low-density a-InGaZnO₄ model with ρ = 4.75 g·cm⁻³, Zn atom (bonded to 4 O; 3.18 Å from the defect) at an O vacancy holding one H (charge -1; as H on metal; the missing O was bonded to 1 Ga and 3 Zn; nearest metals Ga at 1.7 Å, Zn at 1.8 Å, Zn at 2.1 Å, Ga at 3.7 Å and In at 3.7 Å) by LAK on r2SCAN geometries (remark: such values missed their lab check; a learned potential made the glass; it may ionize in a larger cell; metals trap two of the electrons, and in HSE06 such forms are almost never as stable as charge +1) → C_Q(⁶⁷Zn) 28.4 MHz